formula	space group	case	method	remark	electron affinity (EA) [eV]	measured
As$_2$Ga$_3$P	No. 44	(100) facet, 3.9 Å thick film	PBE	-	3.49	-
aluminum antimonide (AlSb)	-	(110) facet, 8.7 Å thick film	HSE06@PBE	-	3.90	electron affinity = 3.6 eV (single crystal, (110) face, 300 K)
ordered AlAs$_{0.5}$Sb$_{0.5}$	No. 160	(11$\bar{2}$0) facet, 6.3 Å thick film	PBE0@PBE	-	4.50	-
ordered Mg$_{0.5}$Zn$_{0.5}$O	No. 156	(11$\bar{2}$0) facet, 6.5 Å thick film	PBE0@PBE	-	2.89	-
chalcopyrite CdGeP$_2$	-	(110) facet, 10.1 Å thick film	revPBE	-	4.19	CdGeP2 (chalcopyrite, I-42d): electron affinity = 3.98 eV
tantalum selenide (Ta$_2$Se$_5$)	No. 59	2D sheet, layer count 2	HSE06@PBE	-	5.07	-
LiMgH3	R3c	(11-20) surface, 7.4 Å film	PBE+D3	-	2.46	-
h-MgO	-	(11$\bar{2}$0) facet, 5.3 Å thick film	LDA	-	2.43	MgO (Fm-3m): electron affinity = 0.85 eV
SiO2	I-4	(110) surface, 12.5 Å film	PBEsol	-	4.40	SiO2 (amorphous): electron affinity = 0.9 eV (298 K)
scandium aluminum nitride (Sc$_2$AlN$_3$)	No. 63	(001) facet, 8.7 Å thick film	LDA	-	3.33	-
ZrPCl	P3m1	sheet, 2 layers	HSE06@PBE	doubtful	3.34	-
Sn2GeSe6	C2/m	sheet, 2 layers	PBE+D3(BJ)	-	5.50	-
tin platinum sulfide (SnPtS$_4$)	No. 12	2D sheet, layer count 2	HSE06@PBE	-	4.80	-
zinc-blende GaSb	F-43m	(110) surface, 13.2 Å film	PBE+D3	-	4.09	electron affinity = 4.06 eV (single crystal, (110) face, photoelectric threshold minus gap)
ordered In$_{0.5}$Al$_{0.5}$N	No. 156	(11$\bar{2}$0) facet, 5.0 Å thick film	HSE06@PBE	-	4.17	-
Ge2BiSb3Te8	Cm	sheet, 1 layer	optB88-vdW	doubtful	4.23	-
LiGaO2	I41/amd	(001) surface, 4.3 Å film	HSE06	-	4.29	-
cesium tin fluoride (Cs$_2$SnF$_6$)	No. 164	(11$\bar{2}$0) facet, 12.6 Å thick film	PBEsol	-	2.75	-
ordered Na$_{0.75}$Li$_{0.25}$S	No. 187	(11$\bar{2}$0) facet, 10.8 Å thick film	HSE06	-	2.57	-
δ-GaSe	-	2D sheet, number of layers: 1	PBE+D3(BJ)	-	3.80	GaSe (phase not stated): electron affinity = 3.35 eV
ordered MgBr$_{0.5}$Cl$_{1.5}$	No. 12	2D sheet, layer count 2	r2SCAN+rVV10	-	1.96	-
β-N$_4$Si$_3$	No. 176	(0001) facet, 5.9 Å thick film	PBE	-	3.91	N4Si3 (amorphous): electron affinity = 2.1 eV
PtPdS4	P2/m	sheet, 1 layer	PBE	-	4.94	-
zinc chloride (ZnCl$_2$)	No. 166	2D sheet, layer count 3	rev-vdW-DF2	-	3.77	-